When Pd4Zn3Si (I4/mmm, no. 139) is calculated with DFT-r2SCAN, the imaginary part of the dielectric constant due to interband transitions at 0.5 eV is 58, the imaginary part of the dielectric constant due to interband transitions at 0.75 eV is 34, the imaginary part of the dielectric constant due to interband transitions at 1 eV is 15, the imaginary part of the dielectric constant due to interband transitions at 1.25 eV is 8.0, the imaginary part of the dielectric constant due to interband transitions at 1.5 eV is 5.2 and the imaginary part of the dielectric constant due to interband transitions at 2 eV is 4.9.